Simulation summary

1. rhombohedral ZrNbMoB7 (zirconium niobium molybdenum boride) (space group #166): DFT (PBE) formation energy from the elements -0.63 eV atom⁻¹
2. K2NiO2 (space group Cmmm), no spin: r2SCAN+rVV10 ρ 3.85 g/cm³, E_coh per atom 3.81 eV atom⁻¹
3. triclinic CsAgTeO3 (space group #1): r2SCANh volume 22.9 Å³/atom
4. Na2Eu2Ti3O10 (space group I4/mmm): r2SCAN meta-GGA maximum local magnetic moment 6.16 μ_B, saturation magnetization 0.68 T, unsigned degree of spin polarisation at EF 100 %, FM stabilisation energy against the most favourable competing order 19 meV per magnetic atom
5. wurtzite-derived Mg2PN3: HSE06 hybrid DFT formation energy from the elements -1.02 eV atom⁻¹
6. cubic LiCaAuGe (lithium calcium gold germanide) (space group #216): r2SCAN meta-GGA ρ 6.60 g/cm³, E_coh per atom 3.19 eV atom⁻¹, density of states at the Fermi level 0.46 per eV per atom
7. cubic Tl2SCl6 (space group #225): DD-RSH-CAM with spin-orbit coupling calculated VBM–CBM gap 3.33 eV
8. tetragonal MnPt2Be intermetallic (space group #139): r2SCAN meta-GGA maximum local magnetic moment 3.87 μ_B, saturation magnetization 0.00 T, unsigned degree of spin polarisation at EF 0.0 %, FM stabilisation energy against the most favourable competing order -96.8 meV per magnetic atom